{"compound": "ZnPtH6 (zinc platinum hydride)", "space_group": "#148", "method": "GGA-PBEsol", "lowest q = 0 optical phonon frequency ν_opt (minus sign if imaginary) [cm^-1]": -48.70}
{"compound": "SrCaBi4O8 (strontium calcium bismuth oxide)", "space_group": "#8", "system": "+2.4% isotropic strain within the (100) plane", "method": "rVV10", "strain-induced change in total energy [meV/atom]": 5.279, "mean in-plane stress (negative in compression) [GPa]": 1.947}
{"compound": "CaMg2Te3", "space_group": "Cmcm", "method": "optB88-vdW", "harmonic average of the effective mass of holes over crystal directions [m₀]": 0.321}
{"compound": "La2SrTe2F4", "space_group": "#139", "method": "GW (G0W0@HSE06)", "calculated Eg [eV]": 2.0}